Computed values

monoclinic Pb2CdO2I2 (space group No. 12) was studied in r²SCAN+rVV10, where its magnetization M equals 0.00 μB/atom.
tetragonal SrTh3Au2 (space group No. 123) was studied in DFT-r2SCAN, where its magnetization M equals 0.00 μB/atom.
Within DFT-r2SCAN, MnP-type cobalt monophosphide is found to have a magnetization M of 0.14 μB/atom.
Within DFT-r2SCAN, tetragonal Pd4Bi (space group No. 87) is found to have a magnetization M of 0.00 μB/atom.